Simulation summary

compound & system & functional & remark & result \\
\hline
dried amorphous SiO2, with strained, exposed Si and 1.4 free OH per nm² & reaction O-H* + SiMe3(NMe2) → O-SiMe3* + HNMe2 (first ligand exchange), 1.45 nm² slab cell & r2SCAN+rVV10 & one patch of a glass that a learned potential made & d(H–N) at the TS (bond formed) 1.03 angstrom; d(Si–O) at the TS (bond formed) 2.29 angstrom; R(O-H) in the transition-state geometry, bond broken 1.87 angstrom; R(Si-N) in the transition-state geometry, bond broken 1.91 angstrom; lower bound on the TS imaginary frequency 75 cm^-1 \\
gaseous c-C6H12⁺ & doublet, cation of: cyclohexane & ωB97X-D3(BJ) & - & ZPVE 4.454 eV \\
fluorinated In2O3(111) surface of the bixbyite phase at a F coverage of 3.4 nm⁻² & reaction In(CH3)* + 2 F* → In vacancy + InF2(CH3)(g) at a top In atom (originally bonded to 3 O and 3 F), lateral cell area of 1.78 nm² & RPBE//r2SCAN+rVV10 & not checked against measurements; a state may be metastable & E_des of the etch product 2.24 eV \\
β-Si3N4 (0001) with surface densities of 6.0 nm⁻² for NH2 and 6.0 nm⁻² for NH & C atom (in C3H12HfN3; bonded to 2 H, N and C) of the adsorbed product of the step N-Hf(NH2)(NEtMe)2* + NH3 → N-Hf(NH2)2(NEtMe)* + HNEtMe (earlier: Hf(NEtMe)4 binds at N-H and loses NEtMe as HNEtMe, then NH3 replaces the grafted group's NEtMe with NH2, releasing HNEtMe), surface concentration Γ = 0.67 nm⁻² & HSE06 ΔSCF on r2SCAN+rVV10 geometries & its lab check passed, but had no case like this; the product may have lower forms & BE(C 1s) relative to E_vac of the surface prior to adsorption (single-line experimental calibration) 289.48 eV \\
an O vacancy in a stack of amorphous Al2O3 between W(110) electrodes with 6.2 more O per nm² & 3.8 Å from the electrode's outer plane at interface 1, in the amorphous Al2O3, at a site bonded to 3 Al, 8.8×10¹³ per cm² & r2SCAN meta-GGA & one site in one model; only metastable here & shortest distance between Al atoms across the vacancy 3.12 angstrom \\
3-atom Ta cluster on the bare m-HfO2(-111) surface & lowest-lying isomer found, unreacted with the support & r2SCAN+rVV10 & this method missed its lab check; rests on an intact structure that is metastable against reacting with the surface & −E_form per atom of the adsorbed cluster, relative to isolated adatoms (positive = stable) 2.00 eV; energy required to detach a single atom from the cluster onto the bare surface as an isolated adatom 3.46 eV \\
gas-phase reaction TaF5 → TaF4 + F & - & PBE0-D3(BJ) & - & ΔH_diss(298 K) of the bond 565.1 kJ/mol; molar reaction entropy Δ_rS_m at 298 K and 1 bar 149 J/(mol K) \\
HI adsorbed on the I-precovered (4.3 nm⁻²), Al/Ni-terminated NiAl(110) surface & simulation cell of 0.94 nm² in the surface plane & r2SCAN+rVV10//rev-vdW-DF2 & the same calculation in rev-vdW-DF2 missed its lab check on clean surfaces; an adsorbed state may be short-lived; it binds differently on the clean surface & change in adsorption energy relative to the clean surface (positive = weaker binding) 0.10 eV \\
an O vacancy near the interface of amorphous Al2O3 on amorphous InGaZnO4 & 3.9 Å into the amorphous InGaZnO4 from interface 2, at a site bonded to 3 Ga + 1 Zn & HSE06 hybrid DFT & one site in one model; one charge is only metastable; the glass itself may hold the carrier; an unsure charge correction; this method missed its lab check; includes rebonding & Franck–Condon (vertical) transition level from charge 0 to +1, above E_v of a-InGaZnO4 1.49 eV; structural relaxation energy after vertical charging, q = 0 to q = +1 1.18 eV; mass-weighted structural difference between the equilibrium geometries in charge states +1 and 0 5.5 amu^½ Å \\
Si substituting for Co at the coincidence interface of Si-terminated CoSi2(111) with Si-terminated 3C-SiC(111) & 1.10 nm² per antisite atom, 9:13 surface unit cells, rotation angle 13.9°, misfit strains of 1.5% and 1.5% taken up by SiC & r2SCAN meta-GGA & not checked against measurements; an idealized interface, with no sites tried inside the SiC & E_seg,FS (antisite, bulk CoSi2 substitutional site to CoSi2 fracture surface, negative if bound) -1.63 eV \\
atomic I adsorbed on hydroxylated α-Al2O3(0001), with 15.3 bridging OH per nm² & coverage 0.73 per nm² & r2SCAN+rVV10 & - & deformation energy of the substrate 0.11 eV; interaction energy between the deformed adsorbate and the deformed surface -0.97 eV; non-local dispersion part of the adsorption energy -0.19 eV; ΔE_ZPE on adsorption 0.01 eV \\
an extra Ru atom in organosilicate glass (SiCOH) with one methyl group to each Si & charge -1, mean over cells' lowest sites & r2SCAN meta-GGA & the glass is a bond-switching model & Bader effective charge of Ru, positive for electron loss -0.06 e; total magnetic moment 1 μB \\
the gas-phase dissociative ionization e⁻ + InCl2(SMe) → InCl2 + SMe⁺ + 2 e⁻ & - & PBE0-D3(BJ)//ωB97X-D3(BJ) & not checked against measurements & thermodynamic threshold (T = 0 K) 11.82 eV \\
CH2CHCC* on Al-terminated Al3Ta(110) & - & r2SCAN+rVV10//rev-vdW-DF2 & the same calculation in rev-vdW-DF2 missed its lab check & formation energy w.r.t. CH4(g) + H2(g) 5.66 eV \\
O at an interstitial site in amorphous In-Zn oxide (In:Zn = 1:3 at. ratio) & at a site where it rests at charge 0 as a peroxide ion, with O bonded to Zn at 2.08 Å, In at 2.27 Å, and O bonded to Zn at 2.02 Å, Zn at 2.02 Å, Zn at 2.05 Å, Fermi level at the conduction band minimum, against ½O2 & HISS & a learned potential made the glass; not checked against measurements, and a related check on crystals missed; one site in one model; includes a lasting rearrangement of the glass & energy required to form the defect in charge state -2 -1.03 eV \\
amorphous-phase Ga2O3 & O atom (neighbours Ga at 1.86 Å (which has 5 O), Ga at 1.86 Å (5 O), Ga at 1.90 Å (5 O); H at 2.23 Å; 2.23 Å from the defect) at interstitial H (charge 0; as unbonded H; nearest metals Ga at 2.4 Å, Ga at 2.7 Å, Ga at 2.8 Å, Ga at 2.9 Å and Ga at 3.0 Å) & LAK on r2SCAN geometries & a learned potential made the glass; this form is never the stable one in HSE06 & ¹⁷O isotropic hyperfine coupling constant -51.8 MHz; ¹⁷O hyperfine coupling A_xx (smallest-magnitude principal value) -40.0 MHz; intermediate-magnitude principal component of the oxygen-17 hyperfine interaction -40.0 MHz; ¹⁷O HFC tensor principal value of greatest magnitude -75.5 MHz \\